Simulation summary

B3LYP-D4/C-PCM with no outer waters run on aqueous-phase [Hg(C3H4N2)(H2O)5]2+, distorted octahedral, singlet, ligand bound by 1 ring N, protonated at ring N; ligand, in any protonation state: pyrazole finished: bond distance from Hg to the endocyclic N atom of the ligand = 2.153 Å, shortest Hg–OH2 bond length = 2.289 Å, max. mercury–water bond length r(Hg–Ow) = 2.725 Å